Calculated properties

AgBC4N4 (P-43m), Ru substituting for Ag, 1 in 4 | AM05 | net spin magnetic moment per cell 3 μ_B | highest spin moment of any atom 2.232 μ_B
melilite-type CoCa2Si2O7, Na at the Ca position, 1 in 8 | r2SCAN | net spin magnetic moment per cell 13 μ_B | highest spin moment of any atom 2.663 μ_B
GaAl5N4P2 (Cm), Si substituting for P (site 2 of 2), 1 in 8 | AM05 (remark: doubtful) | net spin magnetic moment per cell 0.333 μ_B | highest spin moment of any atom 0.092 μ_B
SnCu3Cs2F12 (R-3m, rhombohedral), neutral Cu-site vacancy, 36-atom cell | PBEsol (remark: not the ground state; doubtful: the moment doesn't fit the electron count, so bands are partly filled on this k-mesh) | net spin magnetic moment per cell 2.388 μ_B | highest spin moment of any atom 0.804 μ_B
CrRbSe2 (R-3m, rhombohedral), neutral Li interstitial, 28-atom cell | MS0 | net spin magnetic moment per cell 22 μ_B | highest spin moment of any atom 3.278 μ_B
AgSe2O5 (P-1, triclinic), neutral O-site vacancy (site 5 of 5), 32-atom cell | PBEsol+D3(BJ) | net spin magnetic moment per cell 0.001 μ_B | highest spin moment of any atom 0.006 μ_B
LaBi2O4I (P4/mmm), Pb substituting for Bi, 1 in 8 | TASK | net spin magnetic moment per cell 0.923 μ_B | highest spin moment of any atom 0.096 μ_B
ordered Sn0.125Ge0.125Si0.75 (Pmm2, orthorhombic), neutral Si-site vacancy (site 3 of 6), 32-atom cell | r2SCAN | net spin magnetic moment per cell 0.036 μ_B | highest spin moment of any atom 0.006 μ_B